DFT results

| compound | symmetry | system | functional | remark | result |
|---|---|---|---|---|---|
| intermetallic MgScZr2 | #99 | (110) surface, 8.9 Å thin film | r2SCAN+SOC | - | E_vac − EF 3.56 eV |
| intermetallic NiAl2 | - | (100)-oriented film, thickness ≈ 13 Å, indexed as {111} in the underlying cubic cell | DFT (r2SCAN) | doubtful | density of states within about 0.2 eV of the Fermi energy 0.514 states/eV per atom |